Task: estimate the r2SCAN+rVV10 result for the etch step (*O)2SiCl2 + Cl2(g) → (*O)SiCl3 + *OCl (Cl2 breaking the Si-O back bond; once the site has reacted with 1 HCl) on (101)-oriented SiO2 in the alpha-cristobalite phase with 4.9 surface Cl atoms per nm² (1.63 nm² cell) (remark: not checked against measurements).
Answer: E_ads = E(surface + reactant) − E(surface) − E(reactant) -0.28 eV and ΔE (separated reactants → product) 1.22 eV

Q: What does rev-vdW-DF2//r2SCAN+rVV10 give for the reaction O-H* + MgCp2 → O-Mg(C5H5)* + CpH (first ligand exchange) on OH/H-terminated Ge(100)-(2×1), one of each per dimer, with all OH groups on the same side of the dimer row (1.28 nm² cell) (remark: not checked against measurements)?
A: The adsorption energy before reaction, E(adsorbed) − E(separated) is -0.94 eV, the reaction energy from separated reactants to separated products is -0.69 eV, the energy of reaction from isolated reactants to isolated products, at the best site identified is -0.80 eV, the energy of reaction from isolated reactants to adsorbed products, before any product desorbs is -0.92 eV and the desorption energy of the gas-phase product is 0.23 eV.

Q: What does r2SCAN+rVV10 give for the etch step (*Si)2(*SiH)SiH + HCl(g) → (*Si)2SiHCl + *SiH2 (HCl breaking the Si-Si dimer bond; doped with P; P in place of a subsurface Si, two bonds from the site) on hydrogen-passivated Si(100)-2×1 surface with one hydrogen atom on each dimer atom (1.18 nm² cell) (remark: not checked against measurements; a state is metallic, and so sensitive to the k-mesh)?
A: The E_ads = E(surface + reactant) − E(surface) − E(reactant) is -0.19 eV.